1. orthorhombic Pb3CrO6 in Cmc2_1: GGA-PBEsol heat of formation -1.5 eV/atom
2. GaAl7O12 in R-3: r²SCAN BTE-calculated LTC along the a axis at 300 K using r2SCAN 18.51 W/mK, lattice thermal conductivity along the b axis at 300 K (BTE, r2SCAN) 18.51 W/mK, c-axis phonon thermal conductivity κph at T = 300 K (Boltzmann transport equation, r²SCAN meta-GGA) 20.54 W/mK, κ-weighted median phonon MFP (r2SCAN, BTE, 300 K) 97.3 nm, average LTC at 300 K excluding isotope scattering, from r2SCAN Boltzmann transport calculations 19.26 W/mK, r2SCAN BTE 4ph share of heat-carrying phonon scattering at T = 300 K 2.3 %
3. rhombohedral Sr2Au6Zn3 in R-3c: r²SCAN total magnetic moment per atom 0.0 μB per atom
4. tetragonal VFe4Co in P4/mmm: r2SCAN+DMFT at 600 K with a fixed double counting resistivity change with the assumed scattering rate scaled by 0.1 7 %, paramagnetic-state power factor at 600 K from dynamical mean-field theory 0.5 μW/(cm K²), paramagnetic DMFT electronic thermal conductivity at 600 K 14.7 W/mK